## PF2 adsorbed on Mo/N-terminated β-Mo2N(001)
rev-vdW-DF2 results
remark: some starts fell apart, so it may be short-lived
smallest bond length between P of the adsorbate and Mo of the surface: 2.36 Å
smallest bond length between F of the adsorbate and Mo of the surface: 2.38 Å
longest F–P bond in the adsorbed species: 1.73 Å